{"formula": "Hg₄SnSe₅", "sg": "I4/mmm", "xc": "DFT (PBEsol)", "volume [A^3/atom]": 23.3}
{"formula": "LaLuSe3", "sg": "Pnma", "xc": "mBEEF", "volume [A^3/atom]": 27.6}
{"formula": "ordered Cs₀.₂₅K₀.₇₅Cl", "sg": "Cmmm", "xc": "r2SCAN meta-GGA", "volume [A^3/atom]": 34.2}
{"formula": "Zn2InAl3O8", "sg": "R-3m", "xc": "DFT-LDA", "volume [A^3/atom]": 10.0}
{"formula": "MgHg₂Te₃", "sg": "Cmc2₁", "xc": "DFT (PBEsol)", "volume [A^3/atom]": 34.1}
{"formula": "Cu₄As", "sg": "I4/m", "case": "[110] axis strained uniaxially by -1.2%", "xc": "SOGGA11", "volume [A^3/atom]": 13.6}
{"formula": "IrNi", "sg": "R-3m", "xc": "PET-OMAD-S (machine-learned potential)", "volume [A^3/atom]": 12.4}
{"formula": "double perovskite MgLa₂GeO₆", "case": "[11-20] axis strained uniaxially by +3%", "xc": "PET-OMAD-S (machine-learned potential)", "volume [A^3/atom]": 12.1}
{"formula": "SrNiCl₆", "sg": "R-3m", "xc": "r2SCAN meta-GGA", "volume [A^3/atom]": 24.4}
{"formula": "In₂GeO", "sg": "I-42d", "xc": "r2SCAN meta-GGA", "volume [A^3/atom]": 21.7}
{"formula": "SbCl₂Br", "sg": "P1", "xc": "rVV10", "volume [A^3/atom]": 32.5}
{"formula": "LiFeO₃", "sg": "R-3", "xc": "BEEF-vdW", "volume [A^3/atom]": 9.7}
{"formula": "CuZn₂Al", "sg": "Pmm2", "xc": "PET-OMAD-S (machine-learned potential)", "volume [A^3/atom]": 13.5}
{"formula": "SnGeBi₂S₅", "sg": "R3m", "xc": "r²SCAN+rVV10", "volume [A^3/atom]": 25.2}
{"formula": "V₃Al", "sg": "P4/mmm", "xc": "BEEF-vdW", "volume [A^3/atom]": 14.0}
{"formula": "PtPd₂Ga", "sg": "Fmmm", "xc": "HISS", "volume [A^3/atom]": 14.7}